Calculated properties

Crystal & Space group & Case & Functional & Result & measured \\
\hline
RbTl2Bi & Fm-3m & on the lattice of KTl2Bi & WC+SOC & density of states within about 0.2 eV of the Fermi level 0.182 states/eV per atom; mean Fermi velocity 4.367 10⁵ m/s & - \\
monoclinic Nb3WC2N2 & Pm, No. 6 & - & DFT-PBE & density of states within about 0.2 eV of the Fermi level 0.384 states/eV per atom & - \\
monoclinic Al2Ga2N3Sb & Pm, No. 6 & -0.75% biaxial strain in the (001) plane & DFT-PBEsol & density of states within about 0.2 eV of the Fermi level 0.100 states/eV per atom; energy relative to the unstrained cell 1.300 meV/atom; mean in-plane stress, positive in tension -1.919 GPa & - \\
hexagonal AgCu3NiCo3 & P-6m2, No. 187 & - & DFT-PBEsol & density of states within about 0.2 eV of the Fermi level 0.831 states/eV per atom; spin polarisation near the Fermi level -61.79 %; largest spin moment on one atom 1.641 μB & - \\
L10 FeNi & - & +0.8% uniaxial strain along [001] & DFT-PBE & density of states within about 0.2 eV of the Fermi level 0.641 states/eV per atom; mean Fermi velocity 4.687 10⁵ m/s; spin polarisation near the Fermi level -43.25 %; largest spin moment on one atom 2.637 μB; energy relative to the unstrained cell 0.362 meV/atom; uniaxial stress, positive in tension 1.517 GPa & unstrained Fe0.5Ni0.5 (alloy, Fm-3m): ordered moment = 2.54 μB (single crystal, for Fe, 300 K, disordered, neutron scattering) \\
orthorhombic Pb2Si & Imm2, No. 44 & - & DFT-PBEsol & density of states within about 0.2 eV of the Fermi level 0.187 states/eV per atom & - \\
CrSe2 & - & 2D sheet, +4% uniaxial strain in its plane, at right angles to a shortest lattice vector & DFT (LDA) & density of states within about 0.2 eV of the Fermi level 0.875 states/eV per atom; spin polarisation near the Fermi level 88.12 %; largest spin moment on one atom 2.289 μB; energy relative to the unstrained cell 8.474 meV/atom; uniaxial stress, positive in tension 1.986 N/m & - \\
hexagonal YSi2 & - & on the lattice of YGa2 & revTPSS & density of states within about 0.2 eV of the Fermi level 0.597 states/eV per atom; mean Fermi velocity 6.920 10⁵ m/s & - \\
HfTiNb2N4 & P2/m & - & DFT-PBEsol & density of states within about 0.2 eV of the Fermi level 0.409 states/eV per atom & - \\
cubic HgLa & Pm-3m, No. 221 & on the lattice of LaZn & rSCAN & density of states within about 0.2 eV of the Fermi level 1.238 states/eV per atom; mean Fermi velocity 3.986 10⁵ m/s & - \\
Mo2Rh & Fm-3m & - & DFT (LDA) & density of states within about 0.2 eV of the Fermi level 1.178 states/eV per atom; mean Fermi velocity 3.549 10⁵ m/s & - \\
cubic InS & Fm-3m, No. 225 & on the lattice of InSe & DFT-r2SCAN & density of states within about 0.2 eV of the Fermi level 0.525 states/eV per atom & - \\